Calculated properties

HSE03 run on BaTeSe2 (P4mm), +2% biaxial strain in the (001) plane (remark: doubtful: the k-mesh, or the interpolation on it, may be too coarse) finished: mean density of states in a window of roughly ±0.2 eV centred on E_F = 0.212 states/eV per atom